r²SCAN+rVV10 run on 4-atom Fe cluster on clean Si(100), p(2×2) asymmetric-dimer reconstruction, minimum-energy surface-parallel geometry (remark: an atom lies within the surface; the lowest form lies wholly beneath the top layer; its magnetic state differs between methods; the flat form isn't level) finished: minimum Fe–Fe distance within the cluster = 2.65 Å, shortest adsorbate–Si(surface) distance = 2.30 Å, net spin magnetisation of the cluster by Hirshfeld partitioning = 5.2 Bohr magnetons, cluster adhesion energy referenced to the unrelaxed gas-phase cluster in its supported shape (positive means bound) = 12.32 eV
r²SCAN+rVV10 run on a 6-atom Fe cluster on bare GaAs(110), lowest flat-lying form (remark: the flat form may be barely stable, or a saddle; its magnetic state differs between methods; the flat form isn't level) finished: minimum Fe–Fe distance within the cluster = 2.28 Å, shortest adsorbate–As(surface) distance = 2.47 Å, total Bader charge of the cluster = 1.61 e, net spin magnetisation of the cluster by Hirshfeld partitioning = 19.2 Bohr magnetons, cluster adhesion energy referenced to the unrelaxed gas-phase cluster in its supported shape (positive means bound) = 8.31 eV